DFT results

C$_{6}$H$_{4}$Cl$_{2}$CuN$_{2}$ (P2$_{1}$/c, monoclinic) was studied in r2SCAN+rVV10, where its hole effective mass along the a axis equals 1.1 m0.
Within r2SCAN, Ag$_{3}$SiF$_{7}$ (Cm, monoclinic) is found to have a hole effective mass m$_{h}$* at 2° from [001] of 3.3 m0, a hole effective mass along b of 11 m0 and an effective hole mass along a direction tilted 2° from the normal to the b–c plane of 25 m0.
Re$_{2}$SCl$_{12}$ (P2$_{1}$/m, monoclinic) was studied in r2SCAN+rVV10, where its hole effective mass along b equals 28 m0 and its hole effective mass along the a axis equals 46 m0.
Fr2NbSCl5 (I4mm) was studied in r2SCAN+rVV10, where its ab-plane hole mass equals 5.3 m0 and its hole effective mass along the c axis equals 1.9 m0.
Within r2SCAN+rVV10, PuY$_{3}$Rb$_{3}$S$_{8}$ (R$\bar{3}$m, rhombohedral) is found to have an ab-plane hole mass of 1.5 m0 and a hole effective mass along the c axis of 11 m0.
Within r2SCAN+rVV10, K4NdEr3Se8 (R-3m) is found to have an ab-plane hole mass of 0.50 m0 and a hole effective mass along the c axis of 2.9 m0.
Within r2SCAN, Rb$_{2}$GeO$_{3}$ (P2$_{1}$/c, monoclinic) is found to have an effective mass of holes at 11° to the ab-plane normal of 35 m0.
Within r2SCAN+U, Mo$_{2}$TaO$_{6}$ (P4$_{2}$nm, tetragonal) is found to have an ab-plane hole mass of 1.9 m0.